Calculated properties

With SG4, we obtain for MgHfBi (space group P4/nmm) a lowest Γ-point phonon frequency excluding acoustic modes (imaginary reported as negative) of 64.99 cm-1.
Calculations on CsRbSrH4 (space group Cmcm, #63) with AM05 yield a lowest Γ-point phonon frequency excluding acoustic modes (imaginary reported as negative) of -89.90 cm-1.
Calculations on Ca2CdO3 (space group Immm, #71) with GGA-PBEsol yield a lowest Γ-point phonon frequency excluding acoustic modes (imaginary reported as negative) of 117.0 cm-1, an average high-frequency dielectric constant of 4.528 and a directionally averaged long-wavelength refractive index of 2.128.
Calculations on TaMnCoAl (space group F-43m, #216) with PET-OMat-S+D3(BJ) (machine-learned potential) yield a lowest Γ-point phonon frequency excluding acoustic modes (imaginary reported as negative) of 210.2 cm-1.
Calculations on Ti2FePd9 (space group P4/mmm, #123) with r²SCAN yield a lowest Γ-point phonon frequency excluding acoustic modes (imaginary reported as negative) of 80.27 cm-1.
With EAM (force field), we obtain for Au4AgCuAl2 (space group R-3m, #166) a lowest Γ-point phonon frequency excluding acoustic modes (imaginary reported as negative) of 43.37 cm-1.
Calculations on YScAlN3 (space group Imm2, #44) with PET-OMAD-S+D3(BJ) (machine-learned potential) yield a lowest Γ-point phonon frequency excluding acoustic modes (imaginary reported as negative) of -200.4 cm-1.
Calculations on HfMn2Ni9 (space group P4/mmm, #123) with PET-OMat-S (machine-learned potential) yield a lowest Γ-point phonon frequency excluding acoustic modes (imaginary reported as negative) of 95.52 cm-1.
Calculations on Sr3Ag4Si2 (space group C2/m, #12) with PET-MAD-S 1.6 (machine-learned potential) yield a lowest Γ-point phonon frequency excluding acoustic modes (imaginary reported as negative) of 46.31 cm-1.
With GGA-PBEsol, we obtain for Mn4FeIr3 (space group I4/mmm) a lowest Γ-point phonon frequency excluding acoustic modes (imaginary reported as negative) of 121.7 cm-1.
Calculations on La2Ni17 (space group R-3m, #166) with PET-OMat-S (machine-learned potential) yield a lowest Γ-point phonon frequency excluding acoustic modes (imaginary reported as negative) of 74.56 cm-1.
With r2SCAN+D3(BJ), we obtain for C2H9N11O8 (space group C2/c, #15) (at 0.5 GPa) a lowest Γ-point phonon frequency excluding acoustic modes (imaginary reported as negative) of 38.86 cm-1.